Computed values

Li and Si co-doped wurtzite GaN (4.17% and 8.33% of cation sites, respectively), zero external stress, random alloy modelled by one Ga42Si4Li2N48 SQS, no domain walls / r2SCAN+rVV10 (remark: not checked against measurements) / piezoelectric constant e33 0.80 C/m² / piezoelectric constant e31 -0.42 C/m² / piezoelectric constant e15 -0.30 C/m² / piezoelectric constant e31,f of a clamped film -0.62 C/m²
polar orthorhombic (Pca21) Hf0.5Zr0.5O2 with Mg on 3.12% of the cation sites, compensating vacancies on 1.56% of the O sites and uncompensated vacancies on 3.12% of the O sites, stress-free, one quasi-random Zr16Hf15MgO61 cell, single domain, axis 1 the long one and 3 along the polarization as counted from fluorite / HSE06 (remark: not checked against measurements) / piezoelectric constant e33 -1.02 C/m² / piezoelectric constant e31 -0.93 C/m² / piezoelectric constant e32 -1.05 C/m² / piezoelectric constant e15 -0.02 C/m² / piezoelectric constant e24 0.85 C/m²
polar Pca2₁ HfO2 containing In on 6.25% of cation sites together with compensating O-site vacancies on 1.56% of O sites, biaxially strained (-2%) (111) film, one Hf30In2O63 special quasi-random supercell, monodomain state, direction 1 the long axis and direction 3 the polar axis, with P measured from fluorite / r²SCAN (remark: not checked against measurements) / piezoelectric constant e33 -1.34 C/m² / piezoelectric constant e31 -1.26 C/m² / piezoelectric constant e32 -1.28 C/m² / piezoelectric constant e15 -0.10 C/m² / piezoelectric constant e24 0.67 C/m²
B and La co-doped wurtzite AlN (12.5% and 12.5% of cation sites, respectively), zero external stress, random alloy modelled by one Al36B6La6N48 SQS, no domain walls / r2SCAN+rVV10 (remark: not checked against measurements) / piezoelectric constant e33 1.65 C/m² / piezoelectric constant e31 -0.13 C/m² / piezoelectric constant e15 -0.71 C/m² / piezoelectric constant e31,f of a clamped film -0.76 C/m²
Zr-doped wurtzite Zn0.67Mg0.33O with Zr on 4.17% of cation sites and charge-compensating vacancies on 4.17% of cation sites, zero external stress, random alloy modelled by one Zn28Mg16Zr2O48 SQS, no domain walls / PBEsol (remark: not checked against measurements) / piezoelectric constant e33 1.58 C/m² / piezoelectric constant e31 -0.47 C/m² / piezoelectric constant e15 -0.37 C/m² / piezoelectric constant e31,f of a clamped film -1.63 C/m²
polar Pca2₁ Hf0.75Zr0.25O2 containing Sc on 6.25% of cation sites together with compensating O-site vacancies on 1.56% of O sites, fully relaxed, one Hf23Zr7Sc2O63 special quasirandom structure (SQS), single-domain, x_1 along the long axis and x_3 along P, with P referenced to fluorite / LDA (remark: not checked against measurements) / piezoelectric constant e33 -1.37 C/m² / piezoelectric constant e31 -1.01 C/m² / piezoelectric constant e32 -1.33 C/m² / piezoelectric constant e15 -0.13 C/m² / piezoelectric constant e24 0.71 C/m²
w-AlN with mutually compensating cation and nitrogen vacancies (2.08% and 2.08% of the respective sublattices), Al47N47 supercell, zero stress, monodomain / LDA / piezoelectric constant e33 1.68 C/m² / piezoelectric constant e31 -0.65 C/m² / piezoelectric constant e15 -0.34 C/m² / piezoelectric constant e31,f of a clamped film -1.20 C/m²
Pca21-phase ZrO2 with scandium on 6.25% of its cation sites, 1.56% of its O sites vacant to compensate and a further 3.12% vacant without compensation, fully relaxed, one Zr30Sc2O61 special quasirandom structure (SQS), single-domain, x_1 along the long axis and x_3 along P, with P referenced to fluorite / PBEsol (remark: not checked against measurements) / piezoelectric constant e33 -1.83 C/m² / piezoelectric constant e31 -1.18 C/m² / piezoelectric constant e32 -1.61 C/m² / piezoelectric constant e15 -0.17 C/m² / piezoelectric constant e24 0.73 C/m²
polar orthorhombic (Pca21) HfO2 with Gd on 12.5% of the cation sites and Ta on 12.5% of the cation sites, stress-free, one quasi-random Hf24Gd4Ta4O64 cell, single domain, axis 1 the long one and 3 along the polarization as counted from fluorite / PBEsol (remark: not checked against measurements) / piezoelectric constant e33 -1.58 C/m² / piezoelectric constant e31 -1.81 C/m² / piezoelectric constant e32 -1.49 C/m² / piezoelectric constant e15 -0.26 C/m² / piezoelectric constant e24 0.77 C/m²
HfO2:(Sc,W) in the polar Pca2₁ phase, on 6.25% and 3.12% of cation sites respectively, fully relaxed, one Hf29Sc2WO64 special quasirandom structure (SQS), single-domain, x_1 along the long axis and x_3 along P, with P referenced to fluorite / HSE06 (remark: not checked against measurements) / piezoelectric constant e33 -1.40 C/m² / piezoelectric constant e31 -2.27 C/m² / piezoelectric constant e32 -1.54 C/m² / piezoelectric constant e15 -0.38 C/m² / piezoelectric constant e24 0.52 C/m²
polar orthorhombic (Pca21) HfO2 with Mn on 6.25% of the cation sites and compensating vacancies on 3.12% of the O sites, stress-free, one quasi-random Hf30Mn2O62 cell, single domain, axis 1 the long one and 3 along the polarization as counted from fluorite / LDA (remark: not checked against measurements) / piezoelectric constant e33 -1.28 C/m² / piezoelectric constant e31 -1.12 C/m² / piezoelectric constant e32 -1.33 C/m² / piezoelectric constant e15 -0.13 C/m² / piezoelectric constant e24 0.60 C/m²
polar Pca2₁ HfO2 containing Ca on 6.25% of cation sites together with compensating O-site vacancies on 3.12% of O sites, biaxially strained (0%) (001) film, one Hf30Ca2O62 special quasi-random supercell, monodomain state, direction 1 the long axis and direction 3 the polar axis, with P measured from fluorite / r²SCAN (remark: not checked against measurements) / piezoelectric constant e33 -1.06 C/m² / piezoelectric constant e31 -1.38 C/m² / piezoelectric constant e32 -1.40 C/m² / piezoelectric constant e15 -0.25 C/m² / piezoelectric constant e24 0.51 C/m²
ZrO2:Ti (Pca2₁, Ti on 6.25% of cation sites), biaxially strained (+2%) (001) film, one Zr30Ti2O64 special quasi-random supercell, monodomain state, direction 1 the long axis and direction 3 the polar axis, with P measured from fluorite / r2SCAN+rVV10 (remark: not checked against measurements) / piezoelectric constant e33 -2.28 C/m² / piezoelectric constant e31 -3.47 C/m² / piezoelectric constant e32 -2.37 C/m² / piezoelectric constant e15 -0.64 C/m² / piezoelectric constant e24 0.64 C/m²
polar orthorhombic (Pca21) ZrO2 with Ti on 12.5% of the cation sites, (111) film at -2% biaxial strain, one quasi-random Zr28Ti4O64 cell, single domain, axis 1 the long one and 3 along the polarization as counted from fluorite / r²SCAN (remark: not checked against measurements) / piezoelectric constant e33 -2.49 C/m² / piezoelectric constant e31 -3.03 C/m² / piezoelectric constant e32 -2.82 C/m² / piezoelectric constant e15 -0.47 C/m² / piezoelectric constant e24 0.86 C/m²
Li and P co-doped wurtzite GaN (4.17% and 4.17% of cation sites, respectively), zero external stress, random alloy modelled by one Ga44Li2P2N48 SQS, no domain walls / PBEsol (remark: not checked against measurements) / piezoelectric constant e33 0.73 C/m² / piezoelectric constant e31 -0.42 C/m² / piezoelectric constant e15 -0.28 C/m² / piezoelectric constant e31,f of a clamped film -0.60 C/m²
polar orthorhombic (Pca21) Hf0.5Zr0.5O2 with La on 6.25% of the cation sites and Ta on 6.25% of the cation sites, (001) film at -2% biaxial strain, one quasi-random Hf14Zr14La2Ta2O64 cell, single domain, axis 1 the long one and 3 along the polarization as counted from fluorite / LDA (remark: not checked against measurements) / piezoelectric constant e33 -1.22 C/m² / piezoelectric constant e31 -0.67 C/m² / piezoelectric constant e32 -1.43 C/m² / piezoelectric constant e15 0.05 C/m² / piezoelectric constant e24 1.01 C/m²